Task: estimate the r²SCAN+rVV10 on rev-vdW-DF2 geometries result for an ordered monolayer of the phosphonic acid C6H6F9O3P (R-PO(OH)2 → RPO3H* + ½ H2, R = 1H,1H,2H,2H-perfluorohexyl) on clean (100) facet of TiN (2-molecule cell, 3.2 molecules/nm²) (remark: this kind of calculation missed its lab check; such changes were mostly too negative).
Answer: ΔΦ 1.67 eV

Q: What does r²SCAN with HSE06 band edges give for aluminum-site nickel in ordered In0.25Al0.75P (space group P-43m, #215) (atomically ordered alloy) (remark: a charge may not be stable; this method missed its lab check)?
A: The most positive thermodynamically stable charge state is 2 e.

Task: estimate the r²SCAN+rVV10 result for the reaction Si-N + CH3OH → Si-OCH3 + H-N of one molecule with one Si-N bond in amorphous SiBCN with 8 at.% H (Si28B24N54C8H10 model) (at one 1.77 Å bond picked for a low transition state, with the attacked Si bonded to 3 N and 1 C, and the leaving N to 1 H, 1 B and 1 Si at angles of 108° and 146° to the bond, with the molecule beside it, before it reacts) (remark: the glass is a bond-switching model; other bonds change too).
Answer: r(Si_attacked–N_leaving) 2.02 angstrom, Si···O separation of the attacked centre and the guest molecule's O 1.96 angstrom, O–H distance (O from the molecule, H the transferred atom) 0.98 angstrom and N(leaving)–H(transferred) distance 3.01 angstrom

Q: What does HSE06 give for a titanium–fluorine defect pair (Ti_Hf–F_O) in ordered Hf0.5Zr0.5O2 (space group Pc, #7) (polar orthorhombic phase, Hf and Zr in alternate (001) planes, charge -1, spin 1, on the O site with 2 Hf and 1 Zr at a mean 2.11 Å, about C1 symmetry, nucleus: O with 1 Hf at 2.10 Å, 2 Zr at 2.13 to 2.18 Å and 1 Ti at 2.20 Å, 2.2 Å from the atom with the most spin) (remark: the sign means little, as η is near 1)?
A: The ¹⁷O NQCC is 1.01 MHz and the quadrupolar asymmetry parameter η_Q is 0.93.

Q: What does r²SCAN + T-matrix and Boltzmann transport give for indium-site silicon in ZnInGaO4 (space group R3m, #160) (ordered model, q = +1, n_def = 1×10²⁰ cm⁻³, without phonon-carrier scattering) (remark: this method missed its lab check on dopants that give free carriers; the defect's scattering is probably a little low; the real, disordered material conducts heat much less well)?
A: The lattice contribution to the thermal conductivity in the c direction at 300 K is 15.9 W/mK.

Task: estimate the ωB97M-V//r²SCAN+rVV10 result for Hf(NMe2)4 adsorbed on GaN(10-10), with one NH2 on each top Ga and one H on each top N (molecularly adsorbed at 1.01 per nm²) (remark: not checked against measurements).
Answer: adsorption energy (negative if bound) -1.26 eV

Q: What does DD-RSH-CAM give for Ir on Al's site in Ga7AlAs8 (space group F-43m) (an ordered alloy)?
A: The r_min(Ir–As), charge state q = +2 is 2.35 angstrom, the displacement of Ir from the lattice site in charge state +2 is 0.06 angstrom, the r_min(Ir–As), charge state q = +1 is 2.36 angstrom, the displacement of Ir from the lattice site in charge state +1 is 0.02 angstrom, the r_min(Ir–As), charge state q = 0 is 2.36 angstrom and the displacement of Ir from the lattice site in charge state 0 is 0.17 angstrom.

Q: What does r²SCAN+rVV10//rev-vdW-DF2 give for CH3O(a) → CH3(a) + O(a) on the Si-terminated (110) face of Mo5Si3 (remark: not checked against measurements)?
A: The surface reaction energy ΔE, each adsorbate in its own cell is -1.08 eV.